Computed values

## Rh$_{2}$FeSn in No. 139
BLYP results
Rh spin moment: 0.40 μ_B
Fe spin moment: 3.14 μ_B